Calculated properties

Crystal & Case & Functional & Remark & Result \\
\hline
gaseous TaCl4(NiPr2) & name: tetrachloro(diisopropylamido)tantalum & ωB97M-V//ωB97X-D3(BJ) & the ion is at best metastable & change in cation energy upon geometry optimization from the neutral structure -0.96 eV \\
gaseous Pt(OH)(dmap) & name: (1-dimethylamino-2-propoxo)(hydroxo)platinum & ωB97M-V//ωB97X-D3(BJ) & - & change in cation energy upon geometry optimization from the neutral structure -0.68 eV; E(anion, optimized) − E(anion, neutral geometry) -0.75 eV \\
gaseous ZrPh(OMe)3 & name: trimethoxo(phenyl)zirconium & ωB97M-V//ωB97X-D3(BJ) & - & energy change of the cation on relaxation from the neutral geometry (with rearrangement) -0.87 eV \\
gaseous BMe2(CH2Ph) & name: (benzyl)dimethylborane & ωB97M-V//ωB97X-D3(BJ) & - & change in cation energy upon geometry optimization from the neutral structure -0.25 eV \\